DFT results

Crystal	System	Functional	Remark	Ionization potential [eV]
ZrPtS<sub>2</sub>Se<sub>2</sub>	2D sheet, uniaxially strained by +4.5% along a shortest lattice vector, transverse dimensions unchanged	MS2	doubtful	6.14
MoWTe4	sheet, +1.5% biaxial strain in its plane	HSE06@PBE	-	4.94
SnPtTe4	sheet, +1.2% biaxial strain in its plane	RPBE	-	4.89
Bi<sub>3</sub>SbTe<sub>6</sub>	2D sheet, both in-plane lattice constants changed by +1.6%	LDA	-	5.59
WPCl	sheet	r2SCAN	doubtful	6.61
PtTe2	sheet	PBEsol	-	4.76
ordered WS<sub>0.5</sub>Se<sub>1.5</sub>	2D sheet	r2SCAN	doubtful	5.31
InI	2D sheet	PBEsol	-	4.94
ZrNBr	2D sheet, with the lattice vectors of ZrNCl	PBEsol	-	6.21
BiInSe3	sheet	r2SCAN	doubtful: the k-points may have missed a band edge, or a crossing of bands	6.16
In2SeS	sheet, -1.2% biaxial strain in its plane	HSE06	doubtful	6.83
ScInNb2S4Se4	sheet, +2% biaxial strain in its plane	r2SCAN	doubtful	5.80
PbI<sub>2</sub>	2D sheet	PBE	-	6.45
TiPt<sub>2</sub>S<sub>2</sub>Se<sub>4</sub>	2D sheet	r2SCAN	doubtful	5.80
HfZrSeS<sub>3</sub>O<sub>2</sub>	2D sheet	HSEsol	doubtful	5.90
PbZrBr<sub>6</sub>	2D sheet, both in-plane lattice constants changed by +3%	PBEsol	-	7.05